Calculated properties

(10-11)-oriented alpha-NiS surface [P6_3/mmc, #194] by DFT-r2SCAN -> ionization energy 5.4 eV
Mg2Ga2O3 [C2/m] by DFT-r2SCAN -> volume 12 Å³ per atom
orthorhombic FeCuBaF6 [Pnma, #62] by r2SCAN+U (remark: the magnetic order is undecided) -> largest atomic moment 3.73 μB, magnetisation 0.47 T, size of the spin polarisation at Fermi level 100 %
ScAg3GaBi3 [R3m] by r2SCAN+rVV10 -> magnetic moment 0.0 μB per atom